When Pd (Fm-3m) is measured, the bulk modulus is 180.8 GPa (fcc). When palladium (Pd) is calculated with DFT-LDA, the bulk modulus is 232 GPa.
We ran CHGNet 0.3.0 (machine-learned potential) on Co₃NiSi₄ (R3) (at 1.5 GPa) and found that its volume is 11 Å³/atom.
When Pt2GeSi (P21/m) (+1% biaxial strain in the (001) plane) is calculated with DFT (r2SCAN), the density of states within about 0.2 eV of the Fermi level is 0.230 states/eV per atom.
When Mn₂ZrSnO₆ (R3) is calculated with DFT (PBEsol), the mean electron mass is 0.39 m_e.
When delafossite CuInO2 (R-3m) (+2.25% biaxial strain in the (11-20) plane, other dimensions held) is calculated with HSEsol, the calculated smallest direct gap is 2.251 eV.
In the lab, K (bcc, Im-3m) shows a plasma energy of 3.72 eV (optical). When K (Fm-3m) is calculated with DFT (PBE), the density of states within about 0.2 eV of the Fermi level is 0.776 states/eV per atom, the mean Fermi velocity is 8.015 10⁵ m/s, the Drude plasma energy (mean over directions) is 4.164 eV and the resistivity times mean free path, ρλ (mean over directions) is 22.37 10⁻¹⁶ Ω m².
We ran DFT (PBEsol) on Al₂NP (P3m1) (biaxially strained by -0.5% in the (0001) plane) and found that its lattice constant a is 3.440 Å, its lattice constant c is 5.790 Å, its density is 2.769 g/cm³, its mean distance to the nearest neighbour is 2.022 Å, its shortest distance from N to its first shell of neighbours is 1.899 Å and its longest distance from N to its first shell of neighbours is 2.043 Å.
When Ba2La2CuO6 (I4/mmm) is calculated with PET-OMat-S (machine-learned potential), the shear modulus (Hill average) is 41.89 GPa, the Young's modulus (Hill average) is 107.0 GPa, the elastic constant C11 is 161.9 GPa, the elastic constant C12 is 40.27 GPa, the elastic constant C13 is 48.61 GPa and the elastic constant C33 is 124.5 GPa.